[RPBE//r2SCAN+rVV10] SiO2 (amorphous, OH surface density 4.1/nm²), etch step (*O)2SiCl2 + HCl(g) + H2O(g) → (*O)SiCl3 + *OH + H2O(g) (HCl breaking the Si-O back bond, with H2O as the proton's relay; once the site has reacted with 1 HCl), Si site with initial bond lengths Si-O 1.60, 1.61 Å and Si-Cl 2.02, 2.04 Å, breaking the 1.61 Å bond, 1.45 nm² cell (remark: not checked against measurements; a proton is already shared or passed in the adsorbed state; one patch of a glass that a learned potential made; one site of one small amorphous model; the surface is metastable, as it has a lower form): simultaneous adsorption energy of both reactant molecules (below zero when bound) = -0.38 eV
[HSE06-D3(BJ)//r2SCAN+rVV10] GaN(0001) (0.75 ML NH2 + 0.25 ML NH3, occupying all Ga top sites), etch step *Ga + *NH2 + HF(g) + H2O(g) → *Ga-F + H2O(g) + NH3(g) (HF turning NH2 into NH3, with H2O as the proton's relay), lateral cell area of 1.05 nm² (remark: not checked against measurements; the polar slab has an unscreened field): joint adsorption energy of both molecules prior to reaction, with negative values for bound states = -0.96 eV, net reaction energy including product desorption, relative to the separated reactants = -1.15 eV, energy of the adsorbed products relative to the separated reactants, before desorption = -0.03 eV
[r2SCAN+rVV10] amorphous Si3N4 substrate covered with NH2 at 4.3 per nm² and NH at 4.3 per nm², etch step (*N)SiF3 + HF(g) + NH3(g) → *NH + NH3(g) + SiF4(g) (HF breaking the last Si-N back bond, with NH3 as the proton's relay; once the site has reacted with 2 HF), at the silicon atom originally bound to fluorine at 1.57, 1.58 and 1.59 Å and to nitrogen at 1.68 Å, with the 1.68 Å bond being cleaved, 1.16 nm² slab model (remark: not checked against measurements; one patch of a glass that a learned potential made; one site of one small amorphous model; the reference surface relaxed to a lower form; the surface is metastable, as it has a lower form): simultaneous adsorption energy of both reactant molecules (below zero when bound) = -1.56 eV
[HSE06-D3(BJ)//r2SCAN+rVV10] SiC (4H polytype, (000-1) surface, each top C singly H-terminated), etch step (*Si)3CH + HF(g) + H2O(g) → (*Si)3CF + H2(g) + H2O(g) (HF replacing H, with H2O as the proton's relay), periodic slab with a lateral area of 0.98 nm² (remark: not checked against measurements; on the hexagonally stacked one of this polytype's two terraces): simultaneous adsorption energy of both reactant molecules (below zero when bound) = -0.70 eV, energy of the separated products relative to the separated reactants = 1.56 eV
[RPBE//r2SCAN+rVV10] slab of Si(111) in which every first-layer atom is bonded to one OH, etch step (*Si)3Si(OH) + H2O(g) + H2O(g) → (*Si)2Si(OH)2 + *SiH + H2O(g) (H2O breaking the Si-Si back bond, with a second H2O as the proton's relay), periodic slab with a lateral area of 1.15 nm² (remark: not checked against measurements): simultaneous adsorption energy of both reactant molecules (below zero when bound) = -0.78 eV, energy of the separated products relative to the separated reactants = 0.48 eV, energy of the separated products relative to the separated reactants for the best site found = 0.33 eV, reaction energy ΔE_r (free reactants to adsorbed products, desorption excluded) = 0.13 eV
[r2SCAN+rVV10] hydroxyl-covered β-phase Ga2O3(010), terminal OH 5.8 nm⁻², bridging OH 5.8 nm⁻², etch step *Ga + *OH + HF(g) + H2O(g) → *Ga-F + H2O(g) + H2O(g) (HF turning OH into H2O, with H2O as the proton's relay), periodic slab with a lateral area of 1.37 nm² (remark: not checked against measurements): simultaneous adsorption energy of both reactant molecules (below zero when bound) = -1.49 eV, energy of the separated products relative to the separated reactants = 0.14 eV, energy of the separated products relative to the separated reactants for the best site found = -0.42 eV, reaction energy ΔE_r (free reactants to adsorbed products, desorption excluded) = -1.97 eV
[RPBE//r2SCAN+rVV10] Ge(111), with one H on each top Ge atom, etch step (*Ge)2Ge(OH)2 + H2O(g) + H2O(g) → (*Ge)Ge(OH)3 + *GeH + H2O(g) (H2O breaking the Ge-Ge back bond, with a second H2O as the proton's relay; once the site has reacted with 1 H2O), 1.25 nm² cell (remark: not checked against measurements): simultaneous adsorption energy of both reactant molecules (below zero when bound) = -0.36 eV, energy of the separated products relative to the separated reactants = 0.67 eV, energy of the separated products relative to the separated reactants for the best site found = 0.64 eV, reaction energy ΔE_r (free reactants to adsorbed products, desorption excluded) = 0.72 eV, E_des of the gaseous product = -0.05 eV
[RPBE//r2SCAN+rVV10] rutile GeO2(110) covered by 5.6 terminal F and 5.6 bridging F atoms per nm², etch step *GeF2 + *O + HF(g) + H2O(g) → *GeF2-F + *O-H + H2O(g) (HF splitting its H-F bond over GeF2 and O, with H2O as the proton's relay), initial-state d(Ge–O) = 1.84, 1.84, 1.86, 1.86 Å, d(Ge–F) = 1.92, 1.92 Å, 1.07 nm² surface cell (remark: not checked against measurements; sensitive to the slab's thickness): simultaneous adsorption energy of both reactant molecules (below zero when bound) = -0.35 eV
[RPBE//r2SCAN+rVV10] hydroxylated bixbyite In2O3(111), with 3.4 bridging OH per nm², etch step *In + *OH + HCl(g) + H2O(g) → *In-Cl + H2O(g) + H2O(g) (HCl turning OH into H2O, with H2O as the proton's relay), 1.78 nm² cell (remark: not checked against measurements): simultaneous adsorption energy of both reactant molecules (below zero when bound) = -0.19 eV, energy of the separated products relative to the separated reactants = -0.85 eV, reaction energy ΔE_r (free reactants to adsorbed products, desorption excluded) = -1.32 eV
[r2SCAN+rVV10] amorphous Si2N2O with 1.7 NH2, 3.4 OH and 3.4 NH per nm², etch step (*NH)(*O)Si(OH)2 + H2O(g) + H2O(g) → (*O)Si(OH)3 + *NH2 + H2O(g) (H2O breaking the Si-N back bond, with a second H2O as the proton's relay; once the site has reacted with 1 H2O), at the Si that starts bonded to O at 1.62, O at 1.63, O at 1.66 and N at 1.71 Å, whose 1.71 Å bond breaks, 1.18 nm² cell (remark: not checked against measurements; one patch of a glass that a learned potential made; one site of one small amorphous model; the surface is metastable, as it has a lower form): simultaneous adsorption energy of both reactant molecules (below zero when bound) = -1.59 eV